First-principles data

1. reduced-density amorphous InGaZnO4 (ρ = 5.53 g cm⁻³), Zn atom (bonded to 4 O; 3.23 Å from the defect) at an O vacancy holding one H (charge -1; as H on metal; the missing O was bonded to 2 In and 1 Zn; nearest metals Zn at 1.7 Å, In at 1.7 Å, In at 2.3 Å, Zn at 3.2 Å and In at 3.3 Å): LAK on r2SCAN geometries (remark: such values missed their lab check; a learned potential made the glass; metals trap two of the electrons, and in HSE06 such forms are almost never as stable as charge +1) ⁶⁷Zn quadrupolar coupling constant C_Q -14.8 MHz